Computed values

Task: estimate the r²SCAN molecular dynamics result for the recoil ejection of Hf from the surface of reconstructed clean monoclinic HfO₂(001) in which each replaced O then gave way to 2 Cl, at 2.8 per nm² (0 K, 1.06 nm² cell, Hf kicked outward along the normal, 4 Hf-O and 2 Hf-Cl bonds to the surface, 3.39 Å below the topmost atom) (remark: not checked against measurements; may be off, as the trajectory didn't conserve energy well; it passes close to another atom).
Answer: minimum recoil energy for the Hf to leave as HfCl₂O 14.8 eV

Task: estimate the transition-state theory with Eckart tunneling on PBE0-D3(BJ)//ωB97X-D3(BJ) result for the abstraction reaction Ta(CH₃)₃Cl₂ + NH₂ → Ta(CH₂)(CH₃)₂Cl₂ + NH₃ in the gas phase (remark: not checked against measurements).
Answer: log10 of the bimolecular rate constant in cm³/(molecule·s) at 100 °C (high-pressure limit) -15.8, log10 of the bimolecular rate constant in cm³/(molecule·s) at 200 °C (high-pressure limit) -15.3, log10 of the bimolecular rate constant in cm³/(molecule·s) at 300 °C (high-pressure limit) -14.9 and log10 of the bimolecular rate constant in cm³/(molecule·s) at 400 °C (high-pressure limit) -14.6

Q: What does r²SCAN ΔSCF on r²SCAN+rVV10 geometries give for a C atom (bonded to H and 2 C, and to Ru of the surface; one of 2 alike) of intact adsorbed NiCp2 on O-precovered Ru(0001) (0.25 ML, hcp sites, 2×2) (adsorbed at a surface density of 0.99 × 10¹⁴ per cm²) (remark: its lab check passed, but had no case like this; partly dissociated, with a bond stretched by over 18%)?
A: The C 1s core-level binding energy (CLBE, Fermi-level reference, aligned to one measured peak) is 283.31 eV.

Q: What does DD-r²SCAN give for Re on Cd's site in zinc-blende CdTe (F-43m) (net spin 4 μB at charge +1 and 5 μB at charge 0, in a metastable form at charge +1)?
A: The mass-weighted structural difference ΔQ = (Σ mi ΔR_i²)^½ between charge states +1 and 0 is 6.91 amu^½ Å and the maximum atomic displacement between charge states +1 and 0 is 0.19 Å.

Task: estimate the r2SCAN result for an O atom (bonded to 4 Zn; 3.80 Å from the defect) at an O vacancy (charge 0; the missing O was bonded to 2 Ga and 1 Zn; nearest metals Ga at 1.5 Å, Ga at 1.6 Å, Zn at 2.4 Å, Ga at 3.3 Å and Zn at 3.5 Å) in amorphous oxide with a metal composition of In:Ga:Zn = 1:3:6 (remark: not checked against measurements; a learned potential made the glass; with the core hole its sign may differ).
Answer: O 1s binding energy shift without final-state effects, relative to the O average in the defect-free film 0.59 eV and initial-state O 1s core-level binding energy shift relative to the same atom in the defect-free structure 0.42 eV

Q: What does r²SCAN+rVV10 give for the reaction Te-O + H2O → Te-OH + H-O of one molecule with one Te-O bond in amorphous TeO2 (at one 1.86 Å bond picked as typical, with the attacked Te bonded to 4 O, and the leaving O to 2 Te at an angle of 156° to the bond) (remark: barely checked against measurements; a learned potential made the glass; other bonds change too; probably about 0.2 eV too low, to judge by coupled cluster on molecules)?
A: The reaction barrier measured from the free molecule and the empty glass is 1.26 eV and the activation energy Ea from the lowest-energy pre-reaction state at the bond is 1.69 eV.

Q: What does r2SCAN give for an O atom (bonded to 2 Ga and 1 Zn; to 2 Ga without the defect; 3.07 Å from the defect) at an O vacancy (charge +2; the missing O was bonded to 1 In and 2 Zn; nearest metals Zn at 2.0 Å, Zn at 2.4 Å, In at 2.7 Å, Ga at 3.1 Å and Ga at 3.5 Å) in amorphous oxide with a metal composition of In:Ga:Zn = 1:1:2 (remark: such values missed their lab check; a learned potential made the glass)?
A: The ¹⁷O quadrupole coupling C_Q (eQV_zz/h) is 5.90 MHz and the quadrupolar asymmetry parameter ηQ is 0.37.

Task: estimate the RPBE on r²SCAN geometries result for vanadium on the Si site in cubic ruthenium monosilicide (Pm-3m, no. 221) (rich limits from the elemental reference phases or the onset of spontaneous vacancy formation, neglecting secondary compound phases) (remark: not checked against measurements; the lone guest isn't fully relaxed; a moment differs between the k-meshes).
Answer: defect formation energy of dissolved V, Ru-rich chemical potentials, bulk V reference 0.06 eV and defect formation energy of dissolved V, Si-rich chemical potentials, bulk V reference 0.53 eV

Task: estimate the r²SCAN with a full core hole result for an O atom (neighbours Ga at 1.88 Å (which has 4 O), Ga at 1.89 Å (4 O), Ga at 1.98 Å (4 O); 2.21 Å from the defect) at an O vacancy (charge +2; the missing O was bonded to 1 In and 2 Ga; nearest metals Ga at 2.1 Å, Ga at 2.4 Å, In at 2.5 Å, Ga at 3.6 Å and Ga at 3.6 Å) in amorphous indium gallium oxide with an atomic In:Ga ratio of 1:5 (broadened by 1 eV, energy scale aligned to the experimental peak of ZnO) (remark: not checked against measurements; a learned potential made the glass; includes a lasting rearrangement of the glass).
Answer: O K-edge absorption cross section at the 1st of 2 peaks 1.26 Mb and O K-edge absorption cross section at the 2nd of 2 peaks 0.86 Mb

Task: estimate the r²SCAN-D4/SMD//B3LYP-D4 with no outer waters result for the aqueous conversion of [Bi(C2O4)(OH)(H2O)3] (pentagonal pyramidal, singlet, ligand bound by 2 carboxyl O) to [Bi(C2O4)(OH)(H2O)2] (square pyramidal, singlet, ligand bound by 2 carboxyl O) (balanced by liquid water; ligand, in any protonation state: oxalate) (remark: not checked against measurements).
Answer: standard Gibbs energy change at 25 °C -2.0 kJ/mol

Task: estimate the r²SCAN+rVV10 result for the ligand transfer Cl* + H(Me2amd) → Me2amd* + HCl (Me2amd = N,N'-dimethylacetamidinate), which hands Me2amd to a top Co atom (originally bonded to 5 Cl) on CoCl₂(10-14) facet (cell area 1.49 nm²) (remark: the product has a lower form).
Answer: ZPE correction to the reaction energy (separated reactants → separated products) -0.12 eV

Q: What does r2SCAN give for (100) cleavage with Cu replacing Mo atoms at the fracture plane in cubic molybdenum (Im-3m, no. 229) (2.52 Cu atoms/nm² (1 per 4 primitive surface cells), charge-neutral supercell, cleaved between atomic layers 1.58 Å apart) (remark: r2SCAN probably overstates the clean faces' magnetism)?
A: The unrelaxed cleavage energy at full separation is 6.696 J m⁻².

Task: estimate the HSE06 ΔSCF on r²SCAN+rVV10 geometries result for a surface Si atom (bonded to O and 2 C, and to C of the adsorbate; 1.3 Å below the adsorbate-free surface's top heavy atom) beside reacted C2H2 (turned into C3H5 (with CH3 from the slab, on Si)) on TMS-functionalized α-cristobalite SiO₂(101) with 2.4 O-TMS and 2.4 OH per nm² (adsorbed at a surface density of 0.61 × 10¹⁴ per cm²) (remark: its lab check passed, but had no case like this; one of several forms of this termination; other products may be lower).
Answer: BE(Si 2p3/2) relative to E_vac of the surface prior to adsorption (single-line experimental calibration) 105.62 eV and Si 2p3/2 binding energy shift relative to the substrate peak -2.24 eV

Task: estimate the optB88-vdW on rev-vdW-DF2 geometries result for an ordered monolayer of the phosphonic acid C12H24F3O3P (R-PO(OH)2 → RPO3H* + H*, R = 12,12,12-trifluorododecyl, H* on a surface anion) on clean rutile SnO₂(110) (2-molecule cell, 3.11 molecules/nm²) (remark: this kind of calculation missed its lab check; sensitive to the slab's thickness; such changes were mostly too negative; a proton has passed between the heads, so the equation gives their average form).
Answer: ΔΦ (vacuum level shift, no band bending) -0.76 eV

Q: What does r²SCAN+rVV10 give for the etch step *OH + *OH → *O + H2O(g) (H2O forming from OH and a neighbouring OH; once the site has reacted with 2 HF) on clean IrO₂(110) surface (cell area 1.20 nm²)?
A: The r(O-H) at the TS, bond formed is 1.32 Å, the oxygen-hydrogen distance in the transition-state geometry, for the bond that breaks is 1.20 Å, the O-Ir interatomic distance at the saddle point, shorter of two bonds the reaction breaks is 2.07 Å, the O-Ir distance at the transition state, a bond that the reaction breaks, longer of two is 3.17 Å and the lower bound on the imaginary-mode wavenumber of the transition state is 1421 cm⁻¹.

Q: What does ωB97X-D3(BJ) give for gaseous TeH(OtBu)⁺ (doublet, cation of: (tert-butoxo)hydridotellurium) (remark: the ion is at best metastable)?
A: The centre-to-ligand Te–H distance is 1.660 Å, the interatomic distance d(Te-O) is 1.870 Å and the θ_H-Te-O is 90 °.

Task: estimate the LAK ΔSCF on r²SCAN geometries result for an In atom (neighbours O at 2.09, 2.15, 2.18, 2.20, 2.23 and 2.30 Å; nearest metal Ga at 3.01 Å; 2.77 Å from the defect) at interstitial H (charge +1; as a hydroxyl; nearest metals Ga at 2.5 Å, Ga at 2.5 Å, In at 2.8 Å, In at 2.8 Å and Ga at 3.2 Å) in amorphous InGaZnO₄ (remark: not checked against measurements; a learned potential made the glass; includes a lasting rearrangement of the glass; without the cell's charged background, about 0.2 eV higher per unit of positive charge).
Answer: ΔEB(In 3d) with respect to the pristine-film In average -0.14 eV

Task: estimate the optB88-vdW//rev-vdW-DF2 result for the reaction HCOOH* → HCO* + OH* on Ir(211) precovered with 1.6 (Cp) per nm² (A = 1.82 nm²) (remark: not checked against measurements).
Answer: reaction energy E_rxn, non-interacting separate adsorbates -0.79 eV

Q: What does r2SCAN give for interstitial F in non-crystalline In-Zn oxide of metal ratio In:Zn = 1:1 (remark: a learned potential made the glass; not checked against measurements; a lower hop is often missed; one hop doesn't show how mobile it is)?
A: The SD of the lowest hop barrier over sites, F hopping at charge -1 is 0.43 eV.

Q: What does r2SCAN give for ordered Au-for-Cu substitution (1 per 16 Cu sites) in copper (Fm-3m, no. 225) (charge-neutral Cu₁₅Au supercell (Im-3m) under uniaxial tensile stress along [110])?
A: The transverse strain along [001] at 10% tensile strain is -9.9 %.

Task: estimate the rev-vdW-DF2 result for the reaction Si(CH3)3(OH)* → Si(CH3)2(OH)* + CH3* on W(110).
Answer: transition-state Si–C bond length for the bond being broken 1.96 Å, imaginary frequency of the transition state (magnitude, rigid slab) 104 cm⁻¹, net charge on the adsorbate at the saddle point (Bader partitioning) -0.31 e and zero-point energy correction to the forward activation energy -0.04 eV

Task: estimate the r²SCAN ΔSCF result for an O atom (neighbours Zn at 2.07 Å (which has 4 O), In at 2.10 Å (5 O), In at 2.27 Å (4 O), In at 2.29 Å (6 O); 1.7 Å from the defect) at an O vacancy (charge +2; the missing O was bonded to 2 In and 2 Zn; nearest metals In at 2.0 Å, In at 2.2 Å, Zn at 2.6 Å, Zn at 2.9 Å and Zn at 3.1 Å) in amorphous oxide with a metal composition of In:Ga:Zn = 3:1:1 (remark: not checked against measurements; a learned potential made the glass; includes a lasting rearrangement of the glass; without the cell's charged background, about 0.2 eV higher per unit of positive charge).
Answer: ΔEB(O 1s) with respect to the pristine-film O average 0.55 eV

Q: What does PBEsol give for random substitution of tantalum by iridium in cubic elemental tantalum (Im-3m, no. 229) (12.0 defects per 100 lattice sites)?
A: The mass density is 17.8 g/cm3 and the volume change relative to the perfect crystal with the same number of lattice sites (uncertainty at least 0.5 percentage points) is -3.1 %.

Task: estimate the r²SCAN+rVV10//rev-vdW-DF2 result for the elementary step cyclo[CH(SiI₂)CHCHCHCH]* → cyclo[CH(SiI)CHCHCHCH]* + I* on ZrSi₂(021) with Si termination (lattice setting c < a < b) (remark: not checked against measurements).
Answer: reaction energy E_rxn, non-interacting separate adsorbates -1.19 eV